When a B_N center in La3ZnN [R-3c] (site fraction 1/6) is calculated with HSE06 hybrid DFT (remark: doubtful: it includes the strain energy of another functional's geometry), the substitution energy E_sub is 4.1 eV.

We ran r2SCAN meta-GGA on the (11-20) facet of CsNiBr3 [P63/mmc] (14.8-Å-thick slab) and found that its CBM depth below vacuum is 4.4 eV.

We ran GAM on the (010) facet of RbCaBrI2 [P21/m] (6.9-Å-thick slab) and found that its computed minimum direct band gap is 3.084 eV.

We ran optPBE-vdW on the (0001) facet of Fe2Co3 [R-3m] (10.1-Å-thick slab) (remark: not the ground state) and found that its density of states N(E) averaged over approximately EF ± 0.2 eV is 1.386 states/eV per atom, its spin polarization ratio near the Fermi energy is -55.82 % and its highest spin moment of any atom is 2.284 μB.

When a (100) film of HfCuSi2 (about 7 Å thick, with Ni for the outermost Cu) is calculated with HSE06 hybrid DFT, the density of states N(E) averaged over approximately EF ± 0.2 eV is 0.315 states/eV per atom.

We ran DFT (PBEsol) on the (010) facet of InGaPSb [Cm] (8.5-Å-thick slab) and found that its ionization energy is 4.9 eV.

We ran r2SCAN meta-GGA on Tl3AsSe2S [Cm] and found that its average Se nearest-neighbor distance is 2.412 Å and its average S nearest-neighbor distance is 2.241 Å.

When Ca3Rh [Pnma] is calculated with SevenNet-l3i5 (machine-learned potential), the E_form is -0.3 eV per atom.